With PET-OMat-S (machine-learned potential), we obtain for Se substituting for I (SeI) (3-fold site) in BeRbI3 in C2/m (sublattice concentration 1/18) a substitution energy of 1.05 eV.